When a neutral O interstitial in Ba2CuN2 in I4/mmm (25-atom cell) is calculated with PBEsol, the density of states within about 0.4 eV of the Fermi level is 0.562 states/eV per atom.
We ran PBEsol on TiTaNb in I4mm and found that its volume is 17.1 Å³ per atom.
We ran MACE-MPA-0+D3(BJ) (machine-learned potential) on SbSeO in C2, #5 (remark: doubtful: it relaxed to a cell whose proportions differ from the given one's by over 8%) and found that its shear modulus (Hill average) is 15.06 GPa, its Young's modulus (Hill average) is 38.99 GPa and its Poisson's ratio (Hill average) is 0.294.
When Hf substituting for Bi in a sheet of NiBi2F8 (1 in 6) is calculated with PBEsol (remark: not the ground state), the calculated widest gap near the Fermi level is 0.688 eV and the calculated gap between filled and empty levels is 0.031 eV.